Task: estimate the LDA result for B4NP3 [No. 156].
Answer: mean electron effective mass 0.37 electron masses

Q: What does r2SCAN give for BaMgAu2Al2 [No. 164]?
A: The lowest optical phonon at the zone centre (negative if imaginary) is 58.22 cm⁻¹.

Q: What does BEEF-vdW give for TaCo2B4 [No. 71]?
A: The density of states within about 0.2 eV of the Fermi level is 0.293 states/eV per atom.

Task: estimate the mBJ result for Sc6AlN7 [No. 71].
Answer: computed band gap 1.13 eV

Task: estimate the r2SCAN+SOC result for SrCaAg2 [No. 225].
Answer: density of states within about 0.2 eV of the Fermi level 0.749 states/eV per atom and mean Fermi velocity 5.881 10⁵ m/s

Task: estimate the r2SCAN result for Li2GaBSe4 [No. 82] (at the lattice parameters of Li2GaBS4).
Answer: lowest optical phonon at the zone centre (negative if imaginary) 71.67 cm⁻¹, mean electronic relative permittivity 5.851, long-wavelength refractive index (mean over directions) 2.419 and birefringence (extraordinary less ordinary index) 0.022

Q: What does HSE06 give for BaMgAg2In2 [No. 164]?
A: The computed band gap is 0.00 eV.

Q: What does PBEsol give for Sr2NiCuAs2 [No. 187] (remark: doubtful)?
A: The resistivity from phonons at 300 K (along c) is 619.8 μΩ cm.

Task: estimate the MACE-MPA-0 (machine-learned potential) result for TiCuIn [No. 194].
Answer: bulk modulus 98 GPa

Q: What does PBEsol give for In5Ga2N7 [No. 160]?
A: The shear modulus (Hill average) is 59.24 GPa, the Young's modulus (Hill average) is 156.4 GPa, the elastic constant C11 is 236.7 GPa, the elastic constant C12 is 99.95 GPa, the elastic constant C13 is 86.56 GPa and the elastic constant C33 is 285.8 GPa.

Q: What does optB88-vdW give for TiMo3Se2Te6 [No. 156]?
A: The computed band gap is 0.00 eV.

Task: estimate the r2SCAN result for Nb6IrAl [Pm-3] (on the lattice of W6IrAl).
Answer: mean distance to the nearest neighbour 2.542 Å and mean distance from the Nb site to its 14 nearest neighbours 2.895 Å